{"compound": "O-O dimer formed by self-trapped holes (peroxide, defect charge +2) in a-InGaZnO₄ prepared at a cooling rate of 270 K/ps", "system": "arithmetic mean over sites at the VB maximum", "method": "r2SCAN", "remark": "a learned potential made the glass; not checked against measurements, and a related check on crystals missed", "trap depth Ec − Et (+2/0) [eV]": 1.57, "trap level Et − Ev (+2/0) [eV]": -0.21}